DFT results

1. orthorhombic PdY in #63, structure optimized with r2SCAN, axes chosen so that b > c > a: r2SCAN + Boltzmann transport with a constant mean free path (remark: this method missed its lab check; the mean Hall coefficient's sign depends on the scattering that is assumed; the bands' parts of the mean Hall coefficient nearly cancel, so unequal scattering could change even its sign; so anisotropic that a polycrystal's value can lie far from the mean) ordinary weak-field Hall coefficient at 295 K (negative if electron-like) (field along a) -0.375 ×10⁻¹⁰ m³/C, ordinary weak-field Hall coefficient at 295 K (negative if electron-like) (field along b) 0.317 ×10⁻¹⁰ m³/C, ordinary weak-field Hall coefficient at 295 K (negative if electron-like) (field along c) 0.208 ×10⁻¹⁰ m³/C, ordinary weak-field Hall coefficient at 295 K (negative if electron-like) (averaged over directions) 0.050 ×10⁻¹⁰ m³/C
2. ZrOs2 in P63/mmc, r2SCAN structure: PBEsol + Boltzmann transport with a constant relaxation time (remark: the same calculation in r2SCAN missed its lab check on Hall coefficients for a constant mean free path) ordinary weak-field Hall coefficient at 295 K (negative if electron-like) (field along a) 2.43 ×10⁻¹⁰ m³/C, ordinary weak-field Hall coefficient at 295 K (negative if electron-like) (field along c) -5.90 ×10⁻¹⁰ m³/C, ordinary weak-field Hall coefficient at 295 K (negative if electron-like) (averaged over directions) -0.348 ×10⁻¹⁰ m³/C
3. cubic NiP2 in #205, relaxed using the r2SCAN functional: r2SCAN + Boltzmann transport with a constant mean free path (remark: this method missed its lab check; its Fermi surface is small, so slight doping could change this greatly; it has a gap, or nearly one, in some functional, so may be no metal) ordinary weak-field Hall coefficient at 295 K (negative if electron-like) 236 ×10⁻¹⁰ m³/C
4. rock-salt LaS, relaxed using the r2SCAN functional: LAK + Boltzmann transport with a constant mean free path (remark: the same calculation in r2SCAN missed its lab check; without dispersion, so weakly bound layers or chains may lie too far apart) ordinary weak-field Hall coefficient at 295 K (negative if electron-like) -2.68 ×10⁻¹⁰ m³/C
5. orthorhombic RhScGe in #62, r2SCAN-relaxed structure, b < a < c: PBEsol + Boltzmann transport with a constant mean free path (remark: the same calculation in r2SCAN missed its lab check; the mean Hall coefficient's sign depends on the scattering that is assumed) ordinary weak-field Hall coefficient at 295 K (negative if electron-like) (field along a) 3.84 ×10⁻¹⁰ m³/C, ordinary weak-field Hall coefficient at 295 K (negative if electron-like) (field along b) 2.35 ×10⁻¹⁰ m³/C, ordinary weak-field Hall coefficient at 295 K (negative if electron-like) (field along c) -6.24 ×10⁻¹⁰ m³/C, ordinary weak-field Hall coefficient at 295 K (negative if electron-like) (averaged over directions) -0.018 ×10⁻¹⁰ m³/C
6. tetragonal CoNb4Si in #124, relaxed using the r2SCAN functional: PBEsol + Boltzmann transport with a constant mean free path (remark: the same calculation in r2SCAN missed its lab check; a component's sign depends on the scattering that is assumed) ordinary weak-field Hall coefficient at 295 K (negative if electron-like) (field along a) 2.68 ×10⁻¹⁰ m³/C, ordinary weak-field Hall coefficient at 295 K (negative if electron-like) (field along c) -1.05 ×10⁻¹⁰ m³/C, ordinary weak-field Hall coefficient at 295 K (negative if electron-like) (averaged over directions) 1.43 ×10⁻¹⁰ m³/C
7. orthorhombic Al4Sr10Si6O in #71, relaxed using the r2SCAN functional, a the shortest axis and c the longest: r2SCAN with spin–orbit coupling + Boltzmann transport with a constant relaxation time (remark: the same calculation in r2SCAN missed its lab check on Hall coefficients for a constant mean free path; the mean Hall coefficient's sign depends on the scattering that is assumed; so anisotropic that a polycrystal's value can lie far from the mean; numerically unsure, as it hardly conducts in one direction) ordinary weak-field Hall coefficient at 295 K (negative if electron-like) (field along a) -149 ×10⁻¹⁰ m³/C, ordinary weak-field Hall coefficient at 295 K (negative if electron-like) (field along b) -44.5 ×10⁻¹⁰ m³/C, ordinary weak-field Hall coefficient at 295 K (negative if electron-like) (field along c) -2.37 ×10⁻¹⁰ m³/C, ordinary weak-field Hall coefficient at 295 K (negative if electron-like) (averaged over directions) -65.3 ×10⁻¹⁰ m³/C
8. half-Heusler ZnNiSb, relaxed using the r2SCAN functional: r2SCAN with spin–orbit coupling + Boltzmann transport with a constant mean free path (remark: the same calculation in r2SCAN missed its lab check) ordinary weak-field Hall coefficient at 295 K (negative if electron-like) 1.95 ×10⁻¹⁰ m³/C